DFT results

Within hybrid DFT (HSE06), PbCdSnS₃ (P3m1) is found to have a computed bandgap of 0.85 eV.
CaCuB (P6̄m2) was studied in LDA (VWN) (remark: doubtful), where its Fermi-surface average of v_F equals 4.647 10⁵ m/s.
Within DFT (LDA), La₂SeF₂Cl₂ (R3̄m) (uniaxially strained by -1.2% along [11̄00]) is found to have a mean atomic volume of 21.3 Å³ per atom.
Within DFT (r2SCAN), Ti₄PtLi (P4/mmm) (-2.4% biaxial strain in (110), no Poisson relaxation) is found to have a lowest ω_opt(Γ) (< 0 if imaginary) of 116.5 cm^-1.